Computed values

compound; symmetry; case; functional; remark; result
t-Hf0.5Zr0.5O2:Sm (P42/nmc) with 6.25% Sm on the cation sublattice and 1.56% charge-compensating V_O on the O sublattice; -; no applied stress, one SQS realization with cell contents Hf15Zr15Sm2O63; r²SCAN+rVV10; the tetragonal cell is distorted, and is tetragonal only on average; volume per cation site 33.77 Å³
wurtzite AlN with Hf on 8.33% of the cation sites and C on 8.33% of the anion sites; -; stress-free, one quasi-random Al44Hf4C4N44 cell; hybrid DFT (HSE06); the same calculation in r2SCAN+rVV10 missed its lab check; electromechanical coupling kt² 10.4 %
α-PbO2-type TiO2 with 1 Bi for Ti and 1 F for O in 8 formula units; -; lowest arrangement found, stress-free; HSE06 on r²SCAN+rVV10 geometries; "the same calculation in r2SCAN+rVV10 missed its lab check; the α-PbO2-type cell is partly reconstructed; these methods wrongly put other TiO2 phases below rutile; the α-PbO2-type cell's phonons weren't tested"; energy relative to the rutile phase 10.4 meV per formula unit
TaN; P-6m2; molybdenum diffusion via vacancies, on the Ta sublattice, in a pair with one Ta vacancy; DFT (r2SCAN); not checked against measurements; solute-vacancy binding energy (positive if they attract) 0.26 eV
organosilicate glass (SiCOH) with CH3/Si = 2/3 (Si27C18O45H54 model); -; reaction Si-O + H2S → Si-SH + H-O of one molecule with one Si-O bond, at one 1.64 Å bond selected for a low product energy, attacked Si coordinated by 3 O and 1 C, leaving O by 2 Si, Si–O–Si angle 134°; PBE0-D3(BJ) on r²SCAN+rVV10 geometries; "not checked against measurements; the glass is a bond-switching model; includes a lasting rearrangement of the glass"; energy of the molecule beside the bond before it reacts (relative to the free gas and the empty glass) -0.16 eV
amorphous 3:1:1 indium-gallium-zinc oxide; -; "O atom (bonded to 2 In, 1 Ga and 1 Zn; 3.28 Å from the defect) at interstitial H (charge +1; as a hydroxyl; nearest metals In at 2.6 Å, In at 2.7 Å, In at 2.8 Å, Ga at 2.8 Å and In at 3.0 Å)"; DFT (r2SCAN); "not checked against measurements; a learned potential made the glass; without the cell's charged background, about 0.2 eV higher per unit of positive charge; with the core hole its sign may differ"; "initial-state O 1s binding-energy shift (relative to its element's mean in the defect-free film) 0.29 eV; initial-state O 1s binding-energy shift (relative to the same atom without the defect) 0.12 eV"
Cu2O(100) with 5.6 bridging OH per nm² (a model of copper's native oxide); -; "bis(ethylcyclopentadienyl)ruthenium adsorbed on a full inhibitor layer of butanethiol (bound by BuSH + OH* → C4H9S* + H2O; 5.6 per nm²), 1.43 nm² cell"; r²SCAN+rVV10; crowded by its periodic images; "shortest distance from the molecule's H to an inhibitor's H 2.28 Å; height of the precursor's Ru above the undisturbed layer's top heavy atom 3.9 Å; net Bader charge of the adsorbed molecule 0.01 e"
gas-phase ion-pair formation e⁻ + VO(OMe)2 → V(OMe)2⁺ + O⁻ + e⁻; -; -; ωB97M-V//ωB97X-D3(BJ); "not checked against measurements; unsure, as CCSD(T) disagrees"; thermochemical threshold energy at 0 K 11.35 eV
amorphous InGaZnO4; -; "O atom (bonded to 2 In and 2 Ga; 3.56 Å from the defect) at an O vacancy (charge +2; the missing O was bonded to 1 In, 1 Ga and 1 Zn; nearest metals In at 2.1 Å, Zn at 2.2 Å, Ga at 2.4 Å, Zn at 2.9 Å and Zn at 3.0 Å)"; DFT (r2SCAN); "not checked against measurements; a learned potential made the glass; without the cell's charged background, about 0.2 eV higher per unit of positive charge; with the core hole its sign may differ"; "initial-state O 1s binding-energy shift (relative to its element's mean in the defect-free film) -0.13 eV; initial-state O 1s binding-energy shift (relative to the same atom without the defect) -0.47 eV"
wurtzite AlN alloyed with Mg and Sn at 8.33% and 8.33% of the cation sites, respectively; -; no applied stress, one SQS realization with cell contents Al40Mg4Sn4N48; DFT (PBEsol); the same calculation in r2SCAN+rVV10 missed its lab check; "optical permittivity perpendicular to c 4.84; optical permittivity along c 5.14"
F-Si(111) surface with each top Si atom singly terminated; -; "etch step (*Si)2SiF2 + HCl(g) → (*Si)SiClF2 + *SiH (HCl breaking the Si-Si back bond; once the site has reacted with 1 F2), cell area 1.15 nm²"; HSE06-D3(BJ)//r²SCAN+rVV10; "an adsorbed atom starts beneath the surface; its k-points omit Γ, so the gap may be too wide; other bonds change too"; calculated gap of the thin slab with its surface states (with the products adsorbed) 1.91 eV
solid Gd(iPr-guan)3; -; P-1 phase, molecular solid, 2 formula units in each primitive cell; rev-vdW-DF2; -; "mean Gd-N bond length 2.412 Å; shortest intermolecular H-H contact 2.18 Å; shortest intermolecular C-H contact 2.76 Å; shortest intermolecular C-C contact 3.50 Å"
iodine transfer from adsorbed Al(N(CH3)2)I to the Al-terminated Al3Ta(110) surface leaving adsorbed Al(N(CH3)2); -; -; harmonic transition-state theory on RPBE//rev-vdW-DF2; -; "log10 of the forward rate constant in s⁻¹ (200 °C) 5.3; log10 of the forward rate constant in s⁻¹ (300 °C) 6.5; log10 of the forward rate constant in s⁻¹ (400 °C) 7.4; log10 of the backward rate constant in s⁻¹ (300 °C, per site at unit coverages) 11.9"
amorphous 2:1:1 indium-gallium-zinc oxide; -; "In atom (bonded to 5 O and 1 H; to 6 O without the defect; 2.29 Å from the defect) at an O vacancy holding one H (charge +1; as H on metal; the missing O was bonded to 3 In and 1 Zn; nearest metals In at 1.9 Å, In at 2.2 Å, In at 2.3 Å, Ga at 3.5 Å and Zn at 3.5 Å)"; DFT (r2SCAN); "not checked against measurements; a learned potential made the glass; includes a lasting rearrangement of the glass; without the cell's charged background, about 0.2 eV higher per unit of positive charge; with the core hole its sign may differ"; "initial-state In 1s binding-energy shift (relative to its element's mean in the defect-free film) 0.49 eV; initial-state In 1s binding-energy shift (relative to the same atom without the defect) 0.35 eV"
AlEt3 adsorbed on Ru(0001), with a quarter layer of O in hcp hollows (2×2); -; molecularly adsorbed at 0.99 per nm²; vdW-DF2; "not checked against measurements; counts from the monomer, though the vapour can be largely dimers"; adsorption energy (negative if bound) -1.74 eV
amorphous 4:2:3 indium-gallium-zinc oxide; -; O atom (bonded to 3 In at 2.06 to 2.11 Å), quenched, defect-free, sample ID 6; r²SCAN with semicore states; "such values missed their lab check; a learned potential made the glass"; quadrupole coupling C_Q of ¹⁷O 4.54 MHz
OH⁺ + MoF2 + 2e⁻ fragmentation channel of gas-phase MoF2(OH) under electron impact; -; -; ωB97M-V//ωB97X-D3(BJ); not checked against measurements; thermochemical threshold energy at 0 K 17.40 eV
H at an interstitial site near the interface between (001)-oriented silicon and its SiO2 overlayer in model 3; -; 5.6 Å into the amorphous SiO2 from interface 1, bonded to 1 O at charge +1, bonded to 1 Si at charge -1, Fermi level at the VBM of Si, against H2 molecules; hybrid DFT (HSE06); "one site in one model; a lower state of another sort isn't counted; not checked against measurements"; formation energy (charge 0) 2.47 eV
YAl3N4; Cm; yttrium-site ruthenium (RuY), alloy with ordered site occupancies; DD-RSH-CAM; "the carriers may be the host's own; a charge may not be stable"; highest stable charge 3 e
bare Cu(111); -; ordered monolayer of the thiol C7H8S (R-SH → RS* + ½ H2, R = benzyl), 4.55 molecules per nm², 2 per cell; r²SCAN+rVV10 on rev-vdW-DF2 geometries; not checked against measurements; work function of the uncoated surface 4.96 eV
monoclinic (P21/c) ZrO2 with La on 6.25% of the cation sites and compensating vacancies on 1.56% of the O sites, with the dopants filling adjacent cation planes in turn, normal to the polar phase's c axis; -; stress-free, Zr30La2O63 cell; r²SCAN+rVV10; not checked against measurements; energy relative to the polar Pca21 phase -6.0 meV per formula unit
bixbyite In2O3; Ia-3; indium-site gallium (GaIn), 1 × 10²⁰ cm⁻³ defects in the +2 charge state on S6 indium sites, excluding phonon scattering by free carriers; PBEsol (partly with r²SCAN force constants) + T-matrix and Boltzmann transport; "the same calculation in r2SCAN missed its lab check on dopants that give free carriers; the defect's scattering is probably a little low; rough, as an atom is too loosely held to be harmonic"; "mean phonon-defect scattering rate from the force-constant change alone (0.5 THz) 0.22 ns⁻¹; mean phonon-defect scattering rate from the force-constant change alone (1 THz) 4.2 ns⁻¹; mean phonon-defect scattering rate from the force-constant change alone (1.5 THz) 33 ns⁻¹; mean phonon-defect scattering rate from the force-constant change alone (2 THz) 100 ns⁻¹; mean phonon-defect scattering rate from the force-constant change alone (3 THz) 130 ns⁻¹; mean phonon-defect scattering rate from the force-constant change alone (4 THz) 100 ns⁻¹"
amorphous Ga-Zn oxide (Ga:Zn = 1:1); -; "O atom (bonded to 1 Ga and 2 Zn; 3.68 Å from the defect) at an O vacancy holding two H (charge 0; as two H on metals; the missing O was bonded to 2 Ga and 1 Zn; nearest metals Ga at 1.8 Å, Zn at 1.9 Å, Ga at 2.2 Å, Zn at 3.2 Å and Ga at 3.2 Å)"; LAK on r²SCAN geometries; "such values missed their lab check; a learned potential made the glass"; quadrupole coupling C_Q of ¹⁷O 5.20 MHz
the gas-phase ion-pair formation e⁻ + WHF → WF⁺ + H⁻ + e⁻; -; -; PBE0-D3(BJ)//ωB97X-D3(BJ); not checked against measurements; thermochemical threshold energy at 0 K 10.49 eV